Calculated properties

r2SCAN+rVV10 run on α-cristobalite SiO2(101) with 4.9 single silanols per nm², band of the O-H stretch of OH bonded to Hf (the 3rd highest in wavenumber of 3 such; one mode per cell) at the reacting site before the step Hf-O-H* + TiCl4 → Hf-O-TiCl3* + HCl (earlier: HfCl4 binds at O-H and loses Cl as HCl, then H2O replaces the grafted group's Cl with OH, releasing HCl (three times)), 1.6 nm² cell (remark: such values missed their lab check in r2SCAN+rVV10) finished: ω_harm = 3807 1/cm, Morse-estimated fundamental ν01 = 3623 1/cm, harmonic frequency of the deuterated isotopologue (D replacing H) = 2771 1/cm